DFT results

Within r2SCAN meta-GGA, an O atom (bonded to 3 In and 1 Zn; 3.49 Å from the defect) at an O vacancy (charge +2; the missing O was bonded to 4 In and 1 Zn; nearest metals Zn at 2.2 Å, In at 2.5 Å, In at 2.6 Å, In at 2.7 Å and In at 2.8 Å) in amorphous In-Zn mixed oxide with a molar In-to-Zn ratio of 5:1 (remark: not checked against measurements; a learned potential made the glass; without the cell's charged background, about 0.2 eV higher per unit of positive charge; with the core hole its sign may differ) is found to have a ΔE_B(O 1s, initial state) with respect to the pristine-film O average of 0.12 eV and an O 1s BE shift (initial state only, same atom, defective minus pristine) of 0.23 eV. Within scalar-relativistic ωB97M-V, an isolated pair of neutral Be and Ar atoms (lowest electronic state found, relative to the separate atoms) (remark: not checked against measurements) is found to have an interaction energy at a separation of 3.5 Å of 0.011 eV. Within ωB97M-V//ωB97X-D3(BJ), the reaction MoO2Br2(g) + SiHCl3(g) → MoO2(SiCl3)Br(g) + HBr(g) (remark: not checked against measurements; a species has a lower, rearranged form) is found to have a H(products) − H(reactants) at 298 K of 116.3 kJ mol⁻¹, a ΔG_rxn (100 °C, 1 bar) of 120.5 kJ mol⁻¹, a ΔG_rxn (200 °C, 1 bar) of 122.7 kJ mol⁻¹, a ΔG_rxn (300 °C, 1 bar) of 124.9 kJ mol⁻¹ and a ΔG_rxn (400 °C, 1 bar) of 127.3 kJ mol⁻¹. Within HSE06-D3(BJ)//r2SCAN+rVV10, the reaction [C2H2N3]* + HfCl4 → Cl* + [C2H2N3]HfCl3 at a full inhibitor layer of 1,2,4-triazole (bound by triazole + OH* → C2H2N3* + H2O; 3.4 per nm²) on non-crystalline SiO2 with 4.1 surface OH groups per square nanometer (simulation cell cross-section 1.45 nm²) (remark: not checked against measurements; an unconfirmed saddle; one patch of a glass that a learned potential made; the slab has a lower form) is found to have a transition-state energy relative to the separated reactants of 0.24 eV and an activation barrier from the adsorbed state of 1.80 eV. Within r2SCAN meta-GGA, InAs (indium monoarsenide) in F-43m (tensile axis ∥ [100], all other σ_ij = 0) is found to have a σ_true at 30% tensile strain of 15.3 GPa, a σ_true at 32.5% tensile strain of 15.5 GPa, a σ_true at 35% tensile strain of 15.4 GPa and a σ_true at 37.5% tensile strain of 14.5 GPa. Within RPBE//rev-vdW-DF2, the surface reaction CH3NH2_ads → CH3_ads + NH2_ads over Ru(10-11) (remark: not checked against measurements) is found to have an energy of reaction with all species adsorbed separately of -0.48 eV. the gas-phase protolysis MoOCl4 + HN(CH3)2 → MoO(N(CH3)2)Cl3 + HCl was studied in ωB97X-D3(BJ), where its bond length r(Mo–Cl) (reactant 1, reacting bond) equals 2.27 Å, its Mayer bond index for the Mo-Cl bond that reacts in the first reactant equals 1.09, its Mo partial charge in the first reactant (Hirshfeld scheme) equals 0.82 e, its length of the reacting H–N bond in the second reactant equals 1.01 Å and its Mayer bond order of the second reactant's reacting hydrogen–nitrogen bond equals 0.98. Within ωB97X-D3(BJ), gaseous Mg(OH) (name: hydroxomagnesium) is found to have a zero-point vibrational energy (ZPVE) of 0.309 eV. the reaction Al(N(CH3)2)Cl* → AlCl* + N(CH3)2* on Al-terminated θ-CuAl2(001) was studied in harmonic transition-state theory on optB88-vdW//rev-vdW-DF2 (remark: the same calculation in rev-vdW-DF2 missed its lab check on barriers; the surface itself rearranges; a lower minimum than the products' lies just after the saddle), where its lg(k_rev/s⁻¹) at 300 °C, site-normalised, unit coverages equals 11.2. a rutile-based superlattice of TiO2 and SiO2 layered parallel to the (101) plane ((m, n) = (1, 3) cation planes, stress σ = 0, SG P21, ideal rutile basis) was studied in DFT (PBEsol) (remark: the same calculation in r2SCAN+rVV10 missed its lab check; functionals disagree on how polar it is; the cell is polar, so this may be a frozen ferroelectric's response; undoped rutile TiO2 comes out much too soft), where its soft-mode frequency along the a axis equals 104 cm⁻¹, its soft-mode frequency (E ∥ b) equals 97 cm⁻¹, its frequency of the c-polarised soft phonon equals 104 cm⁻¹, its soft-mode fraction of the ionic dielectric tensor component ε_ion,aa equals 0.64, its relative contribution of the soft mode to the lattice dielectric constant along b equals 0.71 and its fractional soft-mode contribution to ε_ion along c equals 0.20. Within ωB97M-V/SMD//B3LYP-D4, the first intermediate species in the splitting of the Ga–P linkage of Ga(OH)2(H2O)–PH2 (a molecular cluster model of GaP) by HF attack in water (2 further explicit waters, etchant at 1 mol/L, a path on which the metal first binds the new group; at this point: with the bond whole and a new group other than water on the metal) is found to have a Wiberg bond index (WBI) for the Ga-P bond to the departing group of 0.97, a net atomic charge of the gallium centre from intrinsic atomic orbitals of 1.15 e, a charge of the departing P atom in the intrinsic atomic orbital basis of -0.20 e and a Wiberg bond index of the newly formed Ga–F bond of 0.52. Within rev-vdW-DF2, an ordered monolayer of the amine C4H11N (R-NH2 → RNH2*, R = butyl) on bare anatase TiO2(101) slab (molecular coverage 2.58 nm⁻², 1 per periodic cell) (remark: this kind of calculation missed its lab check; such changes were mostly too negative) is found to have a surface-dipole contribution to the work function change on coating (vacuum-level step, no band bending) of -1.87 eV. Sn on W's site at the top of the slip by 1/2[11-1] on (112) in W (wolfram) in Im-3m was studied in PBEsol on r2SCAN geometries (remark: not checked against measurements), where its E_seg at the site nearest the fault plane, negative for binding equals -1.096 eV. Within RPBE//rev-vdW-DF2, the reaction MoO2Cl* → MoOCl* + O* on Mo(110) (remark: this method puts whole depositions too far uphill) is found to have an energy of reaction with all species adsorbed separately of -0.70 eV. Within r2SCAN+rVV10, the reaction CF3COOH → O2CCF3* + H* on amorphous Al2O3 with 7.2 OH per nm² (1.11 nm² cell) (remark: one patch of a glass that a learned potential made; other bonds change too; the product is barely a minimum; the slab has a lower form) is found to have a d_H-O (new bond, product state) of 1.07 Å and a d_O-Al (new bond, product state) of 1.89 Å. Within ωB97M-V//ωB97X-D3(BJ), the gas-phase dissociation InHEt2 → InEt2 + H (remark: not checked against measurements) is found to have a bond dissociation energy at 0 K of 3.02 eV.